Computed values

crystal; system; functional; remark; squared thickness-mode coupling factor k_t² [%]
Mg and Ta co-doped wurtzite AlN (25% and 12.5% of cation sites, respectively); (0001) film, in-plane biaxial strain -2%, a single quasi-random Al30Mg12Ta6N48 configuration; r2SCAN+rVV10; this method missed its lab check; 7.7
Na and Y co-doped wurtzite ZnO (8.33% and 8.33% of cation sites, respectively); cell and ions relaxed to zero stress, single Zn40Na4Y4O48 SQS cell; LDA; not checked against measurements; 12.5